{"formula": "InRuTh(2 1 0) slab", "sg": "Pnma, No. 62", "xc": "PET-MAD", "E_ads(CH4, molecular) (MLIP energies and geometries) [eV]": -0.27}
{"formula": "Co2PtCu", "sg": "R-3m", "case": "(0001) surface", "xc": "PET-MAD", "E_ads(CH4, molecular) (MLIP energies and geometries) [eV]": -0.12}
{"formula": "Cu2SnZr(11-20) slab", "sg": "P63/mmc, No. 194", "xc": "PET-MAD", "E_ads(CH4, molecular) (MLIP energies and geometries) [eV]": -0.37, "co-adsorption energy of neighbouring CH4 fragments from a machine-learning interatomic potential at its own optimised geometries [eV]": -0.49}
{"formula": "Ni2Sb2TbZr(10-14) slab", "sg": "R3m, No. 160", "xc": "PET-MAD", "E_ads(CH4, molecular) (MLIP energies and geometries) [eV]": -0.38, "co-adsorption energy of neighbouring CH4 fragments from a machine-learning interatomic potential at its own optimised geometries [eV]": -1.19}